[r2SCAN] In at the Σ5 (310)[001] symmetric tilt grain boundary in fcc Cu, one solute atom per 0.81 nm² (remark: not checked against measurements): segregation energy to the free surface, referenced to a substitutional solute in bulk Cu, most favourable site on either fracture surface (negative favours segregation) = -1.33 eV